First-principles data

According to hybrid DFT (HSE06), a Si vacancy near the interface of SiO2 on 4H-SiC(11-20) (0.7 Å into the 4H-SiC from interface 1, at a site bonded to 3 C + 1 O) (remark: one site in one model; the defect moves or rebonds away from this site; includes a wider rearrangement of the stack; this method missed its lab check) has an effective correlation energy U (charge +1) of 1.65 eV.